{"compound": "Ba3PdIn2(101)", "space_group": "No. 62", "method": "DFT-r2SCAN", "surface energy [J/m2]": 0.38}
{"compound": "La4AuIn12(110)", "space_group": "No. 229", "method": "DFT-r2SCAN", "surface energy [J/m2]": 0.80}